## monoclinic zirconia, vanadium incorporated on the Zr sublattice, charge 0, spin 1/2, about C1 symmetry, nucleus: Zr with 7 O at 2.04 to 2.29 Å, 3.15 Å from the atom with the most spin
r2SCAN on HSE06 geometries results
remark: not checked against measurements
quadrupole interaction constant eQV_zz/h for zirconium-91: -23.4 MHz